1. Hg2LiS2Se2Tl in C2, monoclinic: AM05 (remark: doubtful: it includes the strain energy of another functional's geometry) energy of mixing from LiHg2TlS4 and LiHg2TlSe4 in the I-42m structure 1.580 meV/atom